Calculated properties

Compound, Case, Theory, Remark, log10 of the forward rate constant in s⁻¹ at 200 °C, log10 of the forward rate constant in s⁻¹ at 300 °C, log10 of the forward rate constant in s⁻¹ at 400 °C
RuOF4* dissociation to RuOF3* + F* on Si/Ru(0001) with 11.8 Si atoms/nm², 1.02 nm² cell, harmonic transition-state theory on rev-vdW-DF2, "this method missed its lab check on clean surfaces' barriers; the surface itself rearranges; an adsorbed state may be short-lived; it may split as it lands; the layer has a lower arrangement that the search missed; may be too fast, as any rise to the separated fragments isn't counted; further bonds break past the saddle", 12.6, 12.7, 12.8